formula; symmetry; method; atomic volume [Å3/atom]
In2SiGeO7; P2_1, #4; r2SCAN+D3(BJ); 12.3
Cd2HgZn3Te6; P3m1, #156; PBEsol; 31.0